CuAuSb (F4̄3m, No. 216) by r²SCAN → volume 20.4 Å³/atom
HfZrCo4 (P-3m1) by HISS (remark: doubtful: the cell isn't fully relaxed) → theoretical band gap 0.00 eV
tetragonal MoSrO₄, P = 8 GPa by r²SCAN → theoretical smallest direct gap 4.099 eV
TiCo4Ga3 (Pmmm) by MACE-MPA-0 (machine-learned potential) → lowest optical phonon at the zone centre (negative if imaginary) 104.9 cm⁻¹
CdLaPS (R3̄m, No. 166) by HSE12 → theoretical smallest direct gap 1.682 eV
Pb5HgSe6 (C2/m) by PET-OMAD-S (machine-learned potential) (remark: without LO-TO splitting) → top optical phonon 142 cm-1
BiSn₃InAu₃ (Pmmm, No. 47) by PBEsol → theoretical band gap 0.00 eV
In₂ZnPdIr₂Ti₃ (Amm2, No. 38) by LDA → theoretical band gap 0.00 eV
ScGa2Al2 (I4/mmm) by SevenNet-l3i5 (machine-learned potential) → energy of formation -0.28 eV/atom
Ti₆SiC₂F₆ (P3̄1m, No. 162) by PBEsol+DMFT → largest lasting moment of a d shell in the paramagnet 0.096 μB, largest instantaneous moment of a d shell 1.498 μB, mass enhancement of the quasiparticles 1.220
GaSCl (Amm2), +0.75% biaxial strain in the (001) plane by r2SCAN+D4 → volume 26.3 Å³/atom
Al₂ZnCu₃ (P4/mmm, No. 123) by AM05 (remark: doubtful: it includes the strain energy of another functional's geometry) → energy of formation -0.18 eV/atom